AgPdAuSiSe4 in #45
functional: rev-vdW-DF2
net magnetic moment μ: 0.00 μ_B/atom

Zn2Ti3O8 in #159
functional: r2SCANh
calculated band gap Eg: 3.81 eV

HfSnO4 in Cmmm, temperature: 300, grain: 20
functional: Boltzmann equation in PBEsol
average lattice thermal conductivity at 300 K from the Boltzmann transport equation (PBEsol): 28.79 W m⁻¹ K⁻¹
lowest directional κL at 300 K from the PBEsol phonon Boltzmann transport equation: 22.31 W m⁻¹ K⁻¹
PBEsol-BTE phonon thermal conductivity anisotropy factor (maximum/minimum) at T = 300 K: 1.83
mean relative phonon linewidth at 300 K (BTE, PBEsol): 1.20 %
κC/(κP + κC) at T = 300 K (PBEsol phonon BTE): 1.00 %
mean phonon thermal conductivity κph at 300 K and 20 nm grain size from the Boltzmann transport equation with PBEsol force constants: 8.84 W m⁻¹ K⁻¹

CaTiO3 in R-3
functional: r2SCAN+U
density ρ: 3.72 g/cm³
energy relative to the most stable decomposition products: 46 meV atom⁻¹
experimental value: CaTiO3 (Pnma): density 4.1 g/cm³ (293 K)

Sr3ON4 in #139
functional: r2SCAN+rVV10
E_form: -1.22 eV per atom

YNi4P2 in #136
functional: r²SCAN
density ρ: 7.19 g/cm³
energy relative to the most stable decomposition products: 9 meV atom⁻¹
cohesive energy per atom: 5.06 eV per atom
DOS at the Fermi level: 0.70 per eV per atom

AgTe in Pbca
functional: r2SCAN+rVV10
density ρ: 7.23 g/cm³
energy relative to the most stable decomposition products: 14 meV atom⁻¹
cohesive energy per atom: 2.88 eV per atom
experimental value: AgTe (empressite, Pnma): density 7.51 g/cm³ (298 K)

MgTi4O9 in #2
functional: HSE
calculated band gap Eg: 4.01 eV